DFT results

rhombohedral ordered In$_{0.2}$Ga$_{0.8}$As [R3m]
functional: PET-OMat-S (machine-learned potential)
lowest zone-center optical phonon frequency (negative if imaginary): 35.35 cm^-1

Na3As-type Li$_{3}$P
functional: HSE06@PBE
calculated E$_{g}$: 1.31 eV